Computed values

Calculations on Ru (elemental ruthenium) (P6_3/mmc) (shear plane (10-10), shear direction [-12-10], remaining stresses zero) with DFT (r2SCAN) yield a distance between the Ru-Ru neighbours that the load stretches most (at 0% shear strain) of 2.704 Å, a distance between the Ru-Ru neighbours that the load stretches most (at 1.4% shear strain) of 2.721 Å, a distance between the Ru-Ru neighbours that the load stretches most (at 3.5% shear strain) of 2.749 Å, a distance between the Ru-Ru neighbours that the load stretches most (at 7% shear strain) of 2.800 Å and a distance between the Ru-Ru neighbours that the load stretches most (at 10.5% shear strain) of 2.858 Å.